DFT results

According to PBEsol+D3(BJ), a 2D form of ordered HfS1.5Se0.5 [#8] (2L) has an ionization potential (IP) of 5.80 eV. At the DFT (r2SCAN) level, the (11-20) surface plane of Li2TaSbO6 [#148] (film 10.4 angstroms in thickness) shows an ionization potential (IP) of 7.45 eV. According to HSE06@PBE, the (10-10) surface plane of hexagonal CsCdBr3 (film 19.8 angstroms in thickness) has an ionization potential (IP) of 6.53 eV. According to DFT (r2SCAN), the (010) surface of InScAl2O6 [P21/c] (7.7 Å film) has an ionization potential (IP) of 6.60 eV. According to r2SCAN+D4, a 2D form of GaS [#166] (1L) has an ionization potential (IP) of 6.50 eV. Measurements on GaS (P63/mmc) find an ionisation energy of 6.5 eV. At the HSE06@PBE level, the (010) surface plane of Na2LiN3O6 [#44] (film 5.1 angstroms in thickness) shows an ionization potential (IP) of 6.33 eV. According to PW91, the (100) surface plane of In3P2Sb [#119] (film 4.3 angstroms in thickness) has an ionization potential (IP) of 4.74 eV. According to WC, the (11-20) surface plane of ordered Mg0.5Zn0.5Se [#160] (film 8.2 angstroms in thickness) has an ionization potential (IP) of 6.01 eV.